First-principles data

| crystal | symmetry | case | functional | remark | result |
|---|---|---|---|---|---|
| polar Pca2₁ phase of Hf0.5Zr0.5O2 with 3.12 cat.% Ca and compensating vacancies on 1.56% of O sites | - | in-plane lattice fixed to the polar phase's (001) plane at +1% biaxial strain, most stable orientation of this phase, one Zr16Hf15CaO63 special quasirandom structure | HSE06 on r2SCAN+rVV10 geometries | not checked against measurements | relative energy (polar Pca2_1 film = 0) -4.7 meV per formula unit |
| elementary step SiH3OC(CF3)(CHC(CF3)(O))* → SiH2OC(CF3)(CHC(CF3)(O))* + H* over the Ir(211) slab | - | - | harmonic transition-state theory on rev-vdW-DF2 | this method missed its lab check on barriers; it probably has a faster way to split; the saddle is mainly another motion than the bond's breaking | log10 k_f(200 °C) in s⁻¹ 12.1; log10 k_f(300 °C) in s⁻¹ 12.2; log10 k_f(400 °C) in s⁻¹ 12.2; log10 of the reactive sticking coefficient at 300 °C 0.0 |
| the reaction CH2NH* → CH2* + NH* on Ru(10-11) | - | - | optB88-vdW//rev-vdW-DF2 | not checked against measurements | reaction energy at infinite separation of the adsorbed species -0.68 eV |
| an isolated pair of neutral Mg and Cl atoms | - | lowest electronic state found, spin-unrestricted | scalar-relativistic r2SCAN | - | S² expectation value at an internuclear distance of 0.9 Å 0.76; S² expectation value at an internuclear distance of 1 Å 0.76; S² expectation value at an internuclear distance of 1.1 Å 0.75; S² expectation value at an internuclear distance of 1.2 Å 0.75; S² expectation value at an internuclear distance of 1.3 Å 0.75; S² expectation value at an internuclear distance of 1.4 Å 0.75 |
| model Cu native oxide (Cu2O(100), [μ-OH] = 5.6 nm⁻²) vs. a-SiO2 ([OH] = 4.1 nm⁻²) | - | initial uptake of MoCl5 after the inhibitor butylphosphonic acid (100 Pa; a layer with a one-molecule gap in each cell wherever it stays), p_precursor = 10 Pa | transition-state theory on r2SCAN+rVV10 (no better than guessing on published processes) | this method missed its lab check on sticking probabilities; first steps on ideal surfaces, not a film's selectivity; one patch of a glass that a learned potential made; the slab has a lower form; this approach missed its lab check on selectivity; uptake on oxidised Cu is rough | orders of magnitude in uptake-rate ratio, oxidized Cu over SiO2, at 250 °C -9.3; orders of magnitude in uptake-rate ratio, oxidized Cu over SiO2, at 400 °C -7.2; orders of magnitude in uptake-rate ratio, oxidized Cu over SiO2, at 550 °C -5.9 |
| vacant O site with NH introduced, near the interface of amorphous Al2O3 on amorphous InGaZnO4 | - | in the amorphous InGaZnO4, 1.5 Å away from interface 1 | hybrid DFT (HSE06) | one site in one model; one charge is only metastable; the glass itself may hold the carrier; this method missed its lab check | ε(+2/+1) − E_VBM, a-InGaZnO4 2.99 eV |
| PCl3/Si(100)-(2×1)-H (one H bonded to each dimer atom) | - | coverage 0.85 per nm², reacted: split into PCl2 (on Si) and Cl (on Si), 1 P-Cl bond opened | HSE06-D3//r2SCAN+rVV10 | not checked against measurements; other products may be lower | adsorption energy of the reacted state relative to the gas-phase molecule (negative if exothermic) -1.23 eV |
| amorphous Si3N4 surface with 4.3 NH2 nm⁻² and 4.3 NH nm⁻² | - | BCl3 adsorbed, 1.16 nm² surface unit cell, gas-phase pressure of 10 Pa | transition-state theory on rev-vdW-DF2//r2SCAN+rVV10 | not checked against measurements; includes a surface proton's move; one patch of a glass that a learned potential made; the slab has a lower form | log10 of the fractional coverage of physisorbed or chemisorbed intact molecules in equilibrium with the gas at 250 °C, not counting reactions 0.0 |
| ZrCl | R-3m | r2SCAN structure | LAK + Boltzmann transport with a constant relaxation time | the same calculation in r2SCAN missed its lab check on Hall coefficients for a constant mean free path; without dispersion, so weakly bound layers or chains may lie too far apart; the lattice has imaginary phonons at 295 K in one or more functionals; the mean Hall coefficient's sign depends on the scattering that is assumed; so anisotropic that a polycrystal's value can lie far from the mean; numerically unsure, as it hardly conducts in one direction | ordinary low-field Hall coefficient R_H for B ∥ a at 295 K (negative for electrons) -90.7 ×10⁻¹⁰ m³/C; low-field ordinary R_H (295 K, H ∥ c) 71.3 ×10⁻¹⁰ m³/C; directionally averaged low-field Hall coefficient R_0 at T = 295 K -36.7 ×10⁻¹⁰ m³/C |
| NiCl2(s) | R-3m | etch reaction NiCl2(s) + PEt3(g) → NiCl2(PEt3)(g) | r2SCAN+rVV10 | a structure isn't fully relaxed; another spin state is close in energy | net reaction energy per atom removed 0.77 eV |
| amorphous InGaZnO4 generated with a cooling rate of 270 K/ps | - | 12 O atoms (those within 4 Å of the defect) at an O vacancy (charge 0; the missing O was bonded to 2 In and 1 Ga; nearest metals In at 1.7 Å, In at 2.1 Å, Ga at 2.4 Å, Ga at 3.1 Å and Ga at 3.4 Å) | DFT (r2SCAN) | not checked against measurements; a learned potential made the glass; the structure isn't a minimum in HSE06 | average initial-state O 1s BE shift vs. the same atoms in the defect-free cell 0.03 eV |
| hydrogenated amorphous silicon carbonitride (a-SiCN:H, 39 at.% H, Si36N22C28H54 cell) | - | reaction Si-H + HCl → Si-Cl + H2 of one molecule with one Si-H bond, for cleavage of one typical Si–H bond of length 1.49 Å, Si center bound to 1 H, 2 N and 1 C, departing H bound to 1 Si | rev-vdW-DF2 on r2SCAN+rVV10 geometries | barely checked against measurements; the glass is a bond-switching model; probably about 0.2 eV too low, to judge by coupled cluster on molecules | ΔE‡ (relative to the separated gas molecule and glass) 1.18 eV; ΔE‡ relative to the molecule's lowest minimum beside the bond 1.44 eV |
| amorphous In-Ga-Zn oxide (In:Ga:Zn = 4:2:3) | - | In atom (with a share of the trapped electrons; neighbours O at 2.16, 2.18, 2.25 and 2.38 Å; nearest metal Zn at 2.70 Å; 5.1 Å from the defect) at interstitial H (charge -1; as a hydroxyl; nearest metals In at 2.4 Å, In at 2.5 Å, Ga at 2.9 Å, Ga at 2.9 Å and In at 3.1 Å) | r2SCAN ΔSCF | not checked against measurements; a learned potential made the glass; it may ionize in a larger cell; metals trap two of the electrons, and in HSE06 such forms are almost never as stable as charge +1; includes a lasting rearrangement of the glass; without the cell's charged background, about 0.2 eV higher per unit of positive charge | XPS chemical shift ΔE_b of the In 3d level relative to its mean in the defect-free film -0.83 eV |
| Al | Fm-3m, cubic | arsenic on an aluminum site at a coherent twin boundary (CTB) on (111) | PBEsol on rescaled r2SCAN geometries (VASP) | not checked against measurements | E_seg at the site nearest the fault plane, negative for binding -0.066 eV |
| Sn-doped Mo(111) (one substitutional Sn in the topmost layer) | - | - | BEEF-vdW on rescaled rev-vdW-DF2 geometries | the same calculation in rev-vdW-DF2 missed its lab check on pure metals | impurity formation energy E_form for Sn in place of Mo, relative to the elemental solids α-Sn and Mo -1.79 eV; impurity segregation energy, E(this site) − E(same site type 5.2 Å deep) -2.90 eV |
| 6-atom Ag cluster on α-cristobalite SiO2(101) with 4.9 F per 100 Å² | - | lowest total energy among the structures sampled, no cluster-surface reaction | rev-vdW-DF2 | the same calculation in r2SCAN+rVV10 missed its lab check; the program warned about an electronic state | dissociation energy for loss of one atom as an isolated adatom 2.21 eV |
| the gas-phase dissociative electron attachment e⁻ + SbH2(vinyl) → SbH(vinyl)⁻ + H | - | - | ωB97M-V//ωB97X-D3(BJ) | not checked against measurements | minimum energy thermochemically required for the reaction at 0 K 1.43 eV |
| V_O near the interface of SiO2 on Si0.75Ge0.25(001), Si0.75Ge0.25 lattice-matched in plane to Si | - | 0.9 Å into the Si0.75Ge0.25 from interface 1, total charge 0, reaction: Si-Si + H2 → Si-H + H-Si | RPBE + transition-state theory with a kT/h prefactor | one path at one site in one model; the reactants have a lower arrangement; not checked against measurements | log₁₀ of the forward reaction rate (s⁻¹) including zero-point energy at 125 °C -5.4; log₁₀ of the forward reaction rate (s⁻¹) including zero-point energy at 400 °C 2.3 |
| a-SiO2 with OH:Si = 1:6 (Si36O75H6 cell) | - | reaction Si-O + H2 → Si-H + H-O of one molecule with one Si-O bond, before the molecule arrives, at one 1.63 Å bond selected for its low-energy transition state, attacked Si coordinated to 4 O, leaving O to 2 Si at 138° to that bond | r2SCAN+rVV10 | the glass is a bond-switching model | Bader effective charge of the Si being attacked 3.26 e; atoms-in-molecules (AIM) net charge of the leaving oxygen -1.63 e |
| gas-phase dissociative electron attachment e⁻ + HfF4(OMe2) → HfF3(OMe2)⁻ + F | - | - | ωB97M-V//ωB97X-D3(BJ) | not checked against measurements | minimum energy thermochemically required for the reaction at 0 K 6.44 eV |
| single W atom on freestanding monolayer 1H-WSe2 with an O_Se substitutional defect in the upper face | - | at its adsorption site for approach from above, sheet supercell of 81 atoms | HSE06+rVV10 on r2SCAN+rVV10 geometries | - | highest occupied level relative to vacuum on the atom side -5.12 eV; bottom empty electronic level, measured from the vacuum level on the side where the atom sits -3.68 eV |
| amorphous In-Ga mixed oxide with a molar In-to-Ga ratio of 1:1 | - | O atom (bonded to 2 In and 1 Ga; 2.85 Å from the defect) at an O vacancy (charge 0; the missing O was bonded to 1 In and 2 Ga; nearest metals Ga at 1.4 Å, Ga at 1.6 Å, In at 2.6 Å, In at 3.8 Å and In at 3.9 Å) | DFT (r2SCAN) | such values missed their lab check; a learned potential made the glass | ¹⁷O quadrupole coupling constant (C_Q) 4.30 MHz; η_Q 0.46 |
| polar Pca2₁ phase of HfO2 with 6.25 cat.% Ca and compensating vacancies on 3.12% of O sites | - | (001) thin film under -2% epitaxial strain, equal biaxial, one Hf30Ca2O62 SQS supercell, single-domain, Cartesian 1 along the longest lattice vector of the polar cell, 3 along +P with fluorite as the zero of polarization | r2SCAN+rVV10 | not checked against measurements | 33 component of the piezoelectric stress tensor e -0.70 C/m²; 31 component of the piezoelectric stress tensor e -0.44 C/m²; 32 component of the piezoelectric stress tensor e -1.50 C/m²; 15 component of the piezoelectric stress tensor e 0.03 C/m²; 24 component of the piezoelectric stress tensor e 0.64 C/m² |
| EtOH adsorbed on amorphous HfO2 with 6.7 F per nm² | - | molecular adsorption, coverage 0.84 nm⁻² | rev-vdW-DF2//r2SCAN+rVV10 | not checked against measurements; one small patch, and a learned potential made the glass; the surface is metastable, as it has a lower form; a bond of the surface opens | adsorption energy (negative if bound) -1.41 eV |